Within PBEsol, with independent particles, LaHg2Bi (Fm-3m) (gap: HSE06, wavelength: 248, period: 100, width: 30, height: 150) is found to have a Re(ñ) of the film at 248 nm of 1.02 and an imaginary part of the film's refractive index at 248 nm of 2.44.
Within r2SCAN, with independent particles, Mn12Ge5 (I4/m) (gap: HSE06, wavelength: 248, period: 100, width: 30, height: 150) is found to have a Re(ñ) of the film at 248 nm of 2.15 and an imaginary part of the film's refractive index at 248 nm of 2.16.
Within PBEsol, with independent particles, ZrCu$_4$Ag (F-43m) (gap: HSE06, wavelength: 248, period: 100, width: 30, height: 150) is found to have a Re(ñ) of the film at 248 nm of 1.99 and an imaginary part of the film's refractive index at 248 nm of 2.37.
Zr$_3$Ni$_4$As$_4$ (Pm) (gap: HSE06, wavelength: 248, period: 100, width: 30, height: 150) was studied in PBEsol, with independent particles, where its Re(ñ) of the film at 248 nm equals 2.32 and its imaginary part of the film's refractive index at 248 nm equals 2.25.